Computed values

r²SCAN+rVV10 gives tetragonal MnCu$_{4}$Se$_{4}$ (space group I$\bar{4}$2m) a bulk modulus K of 72 GPa.

DFT-r2SCAN predicts that triclinic Ru$_{3}$Sr$_{2}$O$_{10}$ (space group P$\bar{1}$) has a volume of 13 A^3/atom.